DFT results

8H-TaCrBa2O6, (11-22) slab | r²SCAN+U | γ_surf 1.38 J/m²